Computed values

According to r²SCAN+U, CrLaBaO₄ [I4mm, no. 107] (calculated at 300 K) has a wavenumber below which modes carry 50% of the heat in a polycrystal with 100 nm grains of 78 1/cm and a wavenumber below which modes carry 90% of the heat in a polycrystal with 100 nm grains of 348 1/cm.